Calculated properties

ordered Hf0.5Zr0.5O2 (space group P-1), substitutional Cu on the Zr site (Cu_Zr), ordered phase of the alloy | r2SCAN meta-GGA (remark: this charge state isn't settled) | distance from the Cu atom to its nearest neighbour, O (charge +3) 1.79 Å | displacement of the Cu atom from the lattice site (charge +3) 0.89 Å